r2SCAN+rVV10 run on CsPbCuS2 [P2/c, monoclinic] finished: V/N = 30.6 Å³ per atom